Formula; Case; Method; Remark; ¹¹B Fermi contact term A_iso [MHz]; b(¹¹B) (A∥ = a + 2b) [MHz]
hexagonal BN; antisite boron on the nitrogen sublattice, at the measured lattice, charge -1, spin 1/2, about C3v symmetry, nucleus: B with 3 N at 1.46 Å, 2.93 Å from the atom with the most spin, mean of 3 alike; hybrid DFT (HSE06); in a test radical the isotropic part was over 25% off the all-electron value; 0.59; 0.86